Crystal & System & Functional & Remark & Base-10 logarithm of the reaction probability per incident gas molecule at 300 °C, if not blocked by the layer \\
\hline
reaction Ru(CH2CHCHCH2)(PhEt)* → Ru(CH2CHCHCH)(PhEt)* + H* on Ru(0001) precovered with 3.8 NH per nm² & 1.59 nm² cell, PhEt: ethylbenzene & harmonic transition-state theory on RPBE//rev-vdW-DF2 & may be too fast, as any rise to the separated fragments isn't counted & -14.3 \\